Computed values

compound	system	method	remark	preferred charge state for Fermi level at VBM (β-Ga2O3) [e]	lowest-formation-energy charge state, EF at CBM of β-Ga2O3 [e]
interstitial O defect near the a-Al2O3/β-Ga2O3 interface with (-201) orientation	3.3 Å into amorphous Al2O3 from interface 1, bonded to 3 Al at charge +2 and to 3 Al + 1 Ga at charge -2	HISS	one site in one model; shallow levels aren't counted; probably a metastable form; the defect moves or rebonds away from this site; its depth differs with its charge	2	-2